Simulation summary

W₂GaP (space group P4mm), lattice fixed to that of W₂SiP; DFT (r2SCAN) (remark: without LO-TO splitting); highest optical phonon frequency at Γ: 321 1/cm